DFT results

r²SCAN predicts that an N vacancy with added H near the interface of Si3N4 on the polar faces of GaN (1.4 Å into the amorphous Si3N4 from interface 2, the N face, (000-1), of GaN against Si3N4) (remark: one site in one model; the passivant doesn't stay bonded at the defect; its depth differs with its charge; this method missed its lab check) has a N-H bond length (charge state +2) of 1.025 Å, a harmonic N-H stretch wavenumber (charge state +2) of 3348 cm-1, an anharmonic N-H stretch wavenumber (charge state +2) of 3176 cm-1, a harmonic N-D stretch wavenumber (charge state +2) of 2446 cm-1 and an anharmonic N-D stretch wavenumber (charge state +2) of 2354 cm-1.
r²SCAN predicts that a Ge dangling bond (backed by two Ge and one Si) with added NH2 near the interface of SiO2 on relaxed Si0.25Ge0.75(001) (0.5 Å into the Si0.25Ge0.75 from interface 2) (remark: one site in one model; this method missed its lab check) has a N-H bond length (charge state 0) of 1.011 Å, a harmonic N-H stretch wavenumber (charge state 0) of 3580 cm-1, an anharmonic N-H stretch wavenumber (charge state 0) of 3442 cm-1, a harmonic N-D stretch wavenumber (charge state 0) of 2616 cm-1 and an anharmonic N-D stretch wavenumber (charge state 0) of 2541 cm-1.